DFT results

crystal	theory	remark	dissociation energy (T = 0 K) [eV]
the gas-phase dissociation Fe(PF3)⁻ → Fe + PF3⁻	ωB97M-V//ωB97X-D3(BJ)	not checked against measurements	1.21
AsO⁻ formation by gas-phase elimination of atomic Br from AsOBr⁻	ωB97M-V//ωB97X-D3(BJ)	not checked against measurements	3.31
dissociation of ZrCl4(C2H4)⁻ into ZrCl3(C2H4) and Cl⁻ in the gas phase	ωB97M-V//ωB97X-D3(BJ)	not checked against measurements	2.51
gas-phase dissociation ZnCl2(OMe2)⁻ (in loosely held pieces) → ZnCl2⁻ + Me2O	ωB97M-V//ωB97X-D3(BJ)	not checked against measurements	0.26
gas-phase dissociation SnMe2(NH2)⁺ → SnMe2 + NH2⁺	ωB97M-V//ωB97X-D3(BJ)	not checked against measurements	7.03
gas-phase dissociation Mo(NMe2)3⁻ → Mo(NMe2)2⁻ + NMe2	ωB97M-V//ωB97X-D3(BJ)	not checked against measurements	2.79
the gas-phase dissociation BCl2(NMe3)⁺ → BCl(NMe3) + Cl⁺	ωB97M-V//ωB97X-D3(BJ)	not checked against measurements	12.26
dissociation of gaseous La(SiH3)Cl2⁻ into LaCl2⁻ and SiH3	ωB97M-V//ωB97X-D3(BJ)	not checked against measurements	2.68